First-principles data

With LAK on r²SCAN geometries, we obtain for an O atom (bonded to 3 In and 1 Ga at 1.91 to 2.65 Å) in InGaZnO4 (amorphous, low density, 4.75 g/cm³) (quenched sample no. 2, free of defects) (remark: such values missed their lab check; a learned potential made the glass) a ¹⁷O quadrupolar coupling constant C_Q of 3.99 MHz.

Calculations on an O atom (bonded to 1 In, 1 Ga and 2 Zn; 2.45 Å from the defect) at an O vacancy holding one H (charge +1; as H on metal; the missing O was bonded to 2 Ga and 2 Zn; nearest metals Ga at 1.8 Å, Ga at 2.3 Å, Zn at 2.3 Å, Zn at 2.5 Å and Zn at 3.2 Å) in a-In–Ga–Zn–O with cation ratio In:Ga:Zn = 1:3:6 with LAK on r²SCAN geometries (remark: such values missed their lab check; a learned potential made the glass) yield a ¹⁷O quadrupolar coupling constant C_Q of 3.46 MHz.

Calculations on an O atom (bonded to 2 In and 1 Ga; 3.43 Å from the defect) at an O vacancy holding two H (charge +2; as one H on metal and a hydroxyl; the missing O was bonded to 2 Ga and 1 Zn; nearest metals Ga at 1.7 Å, Zn at 1.9 Å, Ga at 2.5 Å, Ga at 3.1 Å and In at 3.5 Å) in a-In–Ga–Zn–O with cation ratio In:Ga:Zn = 1:3:2 with DFT-r2SCAN (remark: such values missed their lab check; a learned potential made the glass) yield a ¹⁷O quadrupolar coupling constant C_Q of 5.40 MHz and an EFG asymmetry parameter η of 0.25.

Calculations on an O atom (bonded to 4 Zn; 3.59 Å from the defect) at an O vacancy holding one H (charge -1; as H on metal; the missing O was bonded to 2 Ga and 1 Zn; nearest metals Ga at 1.8 Å, Zn at 1.9 Å, Ga at 2.7 Å, Ga at 3.1 Å and Ga at 3.4 Å) in amorphous In-Ga-Zn oxide (In:Ga:Zn = 1:1:4) with DFT-r2SCAN (remark: such values missed their lab check; a learned potential made the glass; it may ionize in a larger cell; metals trap two of the electrons, and in HSE06 such forms are almost never as stable as charge +1; the sign means little, as η is near 1) yield a ¹⁷O quadrupolar coupling constant C_Q of 2.60 MHz and an EFG asymmetry parameter η of 0.98.

With DFT-r2SCAN, we obtain for an O atom (bonded to 4 In at 2.12 to 2.22 Å) in amorphous In-Ga-Zn oxide (In:Ga:Zn = 3:1:2) (defect-free, quenched sample 7) (remark: such values missed their lab check; a learned potential made the glass) a ¹⁷O quadrupolar coupling constant C_Q of -2.00 MHz and an EFG asymmetry parameter η of 0.72.

With LAK on r²SCAN geometries, we obtain for an O atom (bonded to 2 Ga and 1 Zn; 3.24 Å from the defect) at an O vacancy (charge +2; the missing O was bonded to 2 Ga and 1 Zn; nearest metals Zn at 2.7 Å, Ga at 2.7 Å, Ga at 3.1 Å, Zn at 3.7 Å and Ga at 3.8 Å) in amorphous Ga-Zn oxide (Ga:Zn = 1:1) (remark: such values missed their lab check; a learned potential made the glass) a ¹⁷O quadrupolar coupling constant C_Q of 6.45 MHz.

Calculations on an O atom (bonded to 1 Ga and 2 Zn; 3.74 Å from the defect) at an O vacancy holding one H (charge +1; as H on metal; the missing O was bonded to 1 Ga and 3 Zn; nearest metals Zn at 1.5 Å, Zn at 2.1 Å, Zn at 2.1 Å, Ga at 2.4 Å and Zn at 3.4 Å) in amorphous Ga-Zn-O with Ga:Zn = 1:5 with DFT-r2SCAN (remark: such values missed their lab check; a learned potential made the glass) yield a ¹⁷O quadrupolar coupling constant C_Q of 5.30 MHz and an EFG asymmetry parameter η of 0.81.

Calculations on an O atom (bonded to 3 In and 1 Zn; 2.52 Å from the defect) at an O vacancy (charge 0; the missing O was bonded to 4 In; nearest metals In at 2.0 Å, In at 2.1 Å, In at 2.3 Å, In at 2.4 Å and In at 3.5 Å) in amorphous In-Zn-O with In:Zn = 5:1 with HSE06 on r²SCAN geometries (remark: such values missed their lab check; a learned potential made the glass; it may ionize in a larger cell) yield a ¹⁷O quadrupolar coupling constant C_Q of 2.11 MHz.